Calculated properties

Compound & Symmetry & System & Method & Remark & Result \\
\hline
4H-SiC & P63mc & Cd on Si's site, in its lowest form at each charge & hybrid DFT (HSE06) & not checked against measurements & defect relaxation volume in charge state -2 at E$_{F}$ = E$_{VBM}$ 11.7 Å3; relaxation volume in charge state -2 with the Fermi level at the conduction band minimum 10.9 Å3; strain derivative of the defect formation energy, dE_f/dε, for biaxial tension in the (001) plane, q = -2, E$_{F}$ at the VBM -236 meV/%; dE_f/dε (uniaxial stress ∥ [100], tensile ε > 0, q = -2, E$_{F}$ = E$_{VBM}$) -93 meV/% \\
anatase TiO2 & - & (001) film at +2% biaxial strain, space group I41/amd, the ideal anatase cell's axes a ≤ b & DFT (LDA) & the same calculation in r2SCAN+rVV10 missed its lab check; r2SCAN+rVV10 missed a lab check of how strain shifts anatase's soft mode & frequency of the soft mode polarized along a 193 cm-1; frequency of the soft mode polarized along b 193 cm-1; soft TO mode frequency for E ∥ c 363 cm-1; relative weight of the soft mode in the phonon part of the permittivity (E ∥ a) 0.92; Δε$_{soft}$/ε$_{ion}$ along b 0.92; soft-mode dielectric strength normalised to the sum over all polar phonons (E ∥ c) 1 \\
Si(100)-(2×1), with one Cl on each dimer atom & - & etch step (*Ge)2(*GeCl)SiCl + HCl(g) → (*Ge)2SiCl2 + *GeHCl (HCl breaking the Si-Ge dimer bond; Ge in place of three of the site's Si neighbours), 1.18 nm² cell & RPBE//r2SCAN+rVV10 & r2SCAN+rVV10 missed its lab check on barriers & E(TS) − E(adsorbed state) 2.30 eV; transition-state energy relative to the separated reactants 2.32 eV; E$_{a}$,rev 1.34 eV \\
low-density amorphous InGaZnO$_{4}$ (5.24 g/cm³) & - & O atom (neighbours Ga at 1.83 Å (which has 4 O), Zn at 2.03 Å (4 O), In at 2.10 Å (5 O)), defect-free quenched configuration #1, spectral broadening 1 eV, measured ZnO peak used as the energy calibration standard & r2SCAN with a full core hole & not checked against measurements; a learned potential made the glass & cross section at the 1st of 3 maxima in the O K-edge NEXAFS spectrum 0.98 Mb; O K-edge XAS peak cross-section (peak 2 of 3) 0.82 Mb; σ$_{peak}$ (O K-edge XAS, peak 3 of 3) 0.43 Mb \\
added oxygen atom in amorphous Ta$_{50}$C$_{25}$N$_{25}$ & - & single-cell value, strongest binding site, Ta neighbor distances 2.06/2.07/2.20/2.29 Å, w/o ZPE & PBEsol on rescaled r2SCAN geometries & not checked against measurements; a learned potential made the glass & energy change per atom on dissolving from triplet O$_{2}$ gas into the most stable site -3.71 eV \\
outward diffusion of B at the ferromagnetic Co(0001) surface & - & 2.1 B/nm², most stable site at 2.15–4.3 Å depth → most stable site at depth ≤ 2.15 Å & RPBE + harmonic transition-state theory on rescaled rev-vdW-DF2 geometries and vibrations & not checked against measurements; a lower route may have been missed & log₁₀ rate constant (s⁻¹) at 200 °C -4.0; log₁₀ rate constant (s⁻¹) at 300 °C -1.0; log₁₀ rate constant (s⁻¹) at 400 °C 1.1 \\
clean NiAl(110) surface & - & C atom (bonded to 2 H, and to 2 Ni and Al of the surface) of intact adsorbed CH2, coverage 1.08 × 10¹⁴ cm⁻² & RPBE ΔSCF on r2SCAN+rVV10 geometries & its lab check passed, but had no case like this & Fermi-referenced C 1s XPS binding energy calibrated to a single measured peak 283.11 eV \\
surface obtained by adsorbing 10.1 HCl per nm² on the bare (111) face of bixbyite-structured In$_{2}$O$_{3}$ & - & removal of one surface atom as InCl3(g), lateral cell area of 1.78 nm² & r2SCAN+rVV10 & not checked against measurements; a rebuilt layer, which a real surface needn't reach; an upper bound & energy cost of removal at the easiest site found, with any ligands abstracted from the surface 1.65 eV \\
aqueous [CeF6]²⁻ & - & octahedral, singlet & ωB97M-V/SMD//B3LYP-D4 with 12 explicit outer waters & - & net IAO charge on the outer-sphere waters -0.35 e \\
saddle-point configuration for an inward O hop at the (Al,Co)-terminated CoAl(110) surface & - & the most weakly bound atom of an adsorbed layer of 10.3 O atoms/nm² (7 per cell), with the others left on the surface, between its most stable site up to 2.15 Å deep and that 2.15 to 4.3 Å deep & rev-vdW-DF2 & - & lower transverse-mode frequency of oxygen in the rigid-lattice approximation 350 cm-1; higher frequency of the two O modes orthogonal to the reaction coordinate in a rigid host 734 cm-1 \\
sapphire (aluminum oxide) & - & complex formed by Al-site Mg and Al-site C (Mg$_{\mathrm{Al}}$–C$_{\mathrm{Al}}$), in the q = 0 charge state & DFT (r2SCAN) & - & Bader charge of one O atom 0.9 Å from the defect center -1.36 e; Bader charge of one O atom 1.9 Å from the defect center -1.38 e; Bader charge of one O atom 2.0 Å from the defect center -1.66 e; Bader charge of one O atom 2.2 Å from the defect center -1.66 e; q$_{Bader}$(O) for one atom 2.7 Å from the defect center (lower of 2 distinct values at this distance) -1.66 e; Bader charge of one O atom 2.7 Å from the defect center (higher value of the 2 types at that distance) -1.40 e \\
HfBe$_{2}$ intermetallic & #191 & - & DFT (r2SCAN) & not checked against measurements; the lattice has imaginary phonons at 295 K in one or more functionals & Fermi surface area (both spin channels included) 33.8 Å⁻²; Fermi velocity averaged over the Fermi surface 5.69 ×10⁵ m/s; N(E$_{F}$) 0.493 states/(eV atom) \\